Calculated properties

Task: estimate the r²SCAN on HSE06 geometries result for a substitutional Ga impurity at the Al site adjacent to a substitutional Zn impurity at the Al site in aluminum nitride (charge 0, spin 1/2, about Cs symmetry, nucleus: Al with 4 N at 1.87 to 1.90 Å, 1.9 Å from the atom with the most spin) (remark: the isotropic part lacks core polarization).
Answer: ²⁷Al isotropic hyperfine coupling constant -20.7 MHz and axial part b of the aluminum-27 hyperfine interaction (A∥ = A_iso + 2b) 0.57 MHz

Q: What does r²SCAN on HSE06 geometries give for C on Al's site next to Ca on Al's site in α-Al2O3 in R-3c (charge -1, spin 1/2, about C1 symmetry, nucleus: Al with 6 O at 1.80 to 2.10 Å, 3.16 Å from the atom with the most spin) (remark: the isotropic part lacks core polarization)?
A: The ²⁷Al isotropic hyperfine coupling constant is 16.4 MHz and the axial part b of the aluminum-27 hyperfine interaction (A∥ = A_iso + 2b) is 1.69 MHz.